| compound | symmetry | case | theory | remark | calculated VBM–CBM gap [eV] |
|---|---|---|---|---|---|
| tetragonal Zn4CuSc5 | P4/mmm | - | LDA | - | 0.00 |
| Co2PdAl3 | P4/mmm | (110) surface, 4.0 Å film | HSE | - | 0.00 |
| orthorhombic AgRaLiAs2 | F222 | - | SCAN+rVV10 | - | 0.00 |
| Sc6Sb5Se | C2/m | (010) surface, 6.1 Å film | r2SCAN+D3(BJ)-ATM | - | 0.00 |
| rhombohedral Al4Co3(10-11) surface | R-3m | 6.8 Å thick layer | HSE | - | 0.00 |
| rhombohedral SrBaPBr(11-20) surface | R3m | 4.5 Å thick layer | HSE | - | 1.88 |
| tetragonal ZnAgZr4(110) surface | P4/mmm | 4.6 Å thick layer | HSE | - | 0.00 |
| cubic RuNbTa2(110) surface | Fm-3m | 11.3 Å thick layer | HSE | - | 0.00 |
| Ba6Mg2In | Fmmm | (010) surface, 14.9 Å film | vdW-DF | - | 0.00 |
| TiMnRhCo | F-43m | (110) surface, 8.4 Å film | r²SCAN | doubtful | 0.00 |
| monoclinic In4Nb3Hf5 | Cm | - | HSEsol | - | 0.00 |
| hexagonal SnIrSc(10-10) surface | P-62m | 6.5 Å thick layer | r²SCAN | - | 0.00 |